DFT results

According to r²SCAN, AgP3O8 (space group C2/m) has a median photon energy of the optical transitions of 12.67 eV.

At the r²SCAN level, CaGa2Te4 (space group P-42m) shows a median photon energy of the optical transitions of 4.582 eV.

According to PBEsol, Tl6WO12 (thallium tungsten oxide) (space group R-3) (under +2.25% shear between [11-20] and [0001]) has a median photon energy of the optical transitions of 3.823 eV, a total energy per atom referenced to zero strain of 0.964 meV atom⁻¹ and a shear stress τ of 1.028 GPa.

According to mBJ, SrBi2O6 (strontium bismuth oxide) (space group P-31m) (+3% uniaxial deformation along [11-20], cell otherwise fixed) has a median photon energy of the optical transitions of 7.531 eV.

At the G0W0+BSE level, Pb2AlTaO6 (space group P4/mmm) shows a median photon energy of the optical transitions of 6.701 eV.

According to r²SCAN, CaMoO4 (calcium molybdenum oxide) (space group P4/nbm) has a median photon energy of the optical transitions of 7.691 eV.

According to r²SCAN, Ruddlesden-Popper Ba2ZrO4 (space group I4/mmm) (uniaxially strained by +2% along [001]) has a median photon energy of the optical transitions of 8.751 eV, a total energy per atom referenced to zero strain of 2.986 meV atom⁻¹ and a uniaxial stress (+ tensile, − compressive) of 2.986 GPa.

According to TASK, β-GaSe (space group P63/mmc) has a median photon energy of the optical transitions of 5.984 eV.

According to PBEsol, Y5AgSe8 (yttrium silver selenide) (space group I-4) has a median photon energy of the optical transitions of 3.982 eV.

According to PBEsol, Ag2CaSiS4 (space group Pmn21) (-1.5% equibiaxial strain in (001)) has a median photon energy of the optical transitions of 5.547 eV, a total energy per atom referenced to zero strain of 2.243 meV atom⁻¹ and a half-trace of the in-plane stress tensor (compression negative) of -1.015 GPa.

According to mBJ, Li8WSe3O16 (space group P2) has a median photon energy of the optical transitions of 11.34 eV.

According to TASK, SrCaZn2Cl8 (strontium calcium zinc chloride) (space group I-4) has a median photon energy of the optical transitions of 12.12 eV.

According to r²SCAN, lakargiite (CaZrO3) (+1.6% uniaxial deformation along [010], cell otherwise fixed) has a median photon energy of the optical transitions of 8.623 eV, a total energy per atom referenced to zero strain of 2.688 meV atom⁻¹ and a uniaxial stress (+ tensile, − compressive) of 4.468 GPa.

At the r²SCAN+D3(BJ) level, AsP3 (space group R3m) (-2.25% equibiaxial strain in (0001)) shows a median photon energy of the optical transitions of 4.538 eV and a half-trace of the in-plane stress tensor (compression negative) of 0.446 GPa.

At the r²SCAN level, Au4TeSeS6 (space group P1) (on the lattice of Ag4TeSeS6) shows a median photon energy of the optical transitions of 3.879 eV.

At the r²SCAN level, Kr (space group Fm-3m) (under 8 GPa pressure) shows a median photon energy of the optical transitions of 13.35 eV.